Calculated properties

LAK with a full core hole on r2SCAN geometries gives an O atom (neighbours In at 2.16 Å (which has 6 O), In at 2.18 Å (6 O), In at 2.19 Å (6 O); 3.76 Å from the defect) at an O vacancy (charge 0; the missing O was bonded to 2 Ga and 1 Zn; nearest metals Zn at 1.4 Å, Ga at 1.6 Å, Ga at 2.6 Å, Ga at 3.2 Å and Zn at 3.5 Å) in non-crystalline InGaZnO4 formed by cooling at 3 kelvin per picosecond (spectral broadening 1 eV, measured ZnO peak used as the energy calibration standard) (remark: such values missed their lab check; a learned potential made the glass) an O K-edge absorption threshold (taken at a cross-section of 0.25 Mb) of 531.00 eV, an O K-edge absorption centroid position in the 528–548 eV window of 537.94 eV, an O K-edge XANES peak energy (peak 1 of 2) of 532.5 eV and a hν at the 2nd of 2 O K-edge absorption maxima of 537.4 eV.